First-principles data

| crystal | space group | case | theory | remark | result |
|---|---|---|---|---|---|
| HgCdTeS | Pna2_1, #33 | - | r2SCAN+rVV10 | - | magnetic moment 0.00 μB/atom |
| SnB2O3F2 | P31m | (10-10) surface | band alignment in G0W0 (on r2SCAN's bands) | - | E_vac − E_VBM at the G0W0 level 8.30 eV; E_vac − E_CBM (G0W0, most stable face) 1.04 eV |
| Li6AuSn | R-3m | - | r2SCAN+rVV10 | 68% if the elements aren't told apart | Wulff area fraction of the main facet family 55 % |
| lutetium iron silicide LuFe10Si2 | Immm, #71 | - | r²SCAN | - | formation energy from the elements -0.20 eV per atom |
| Gd3Fe2Ni7 | R-3m | - | r²SCAN | - | compression modulus 128 GPa |
| cadmium iridium oxide Cd3IrO6 | R-3, #148 | - | r²SCAN | - | calculated band gap 0.62 eV |
| ThIr2Si2 | P4/nmm | (101) surface | r²SCAN | - | surface energy 1.90 J/m² |
| cesium silver niobium sulfide Cs2AgNbS4 | Fddd, #70 | - | r²SCAN | - | calculated density 3.72 g/cm^3; decomposition energy (negative if stable) -47 meV per atom; cohesive energy (E_coh) 4.06 eV per atom |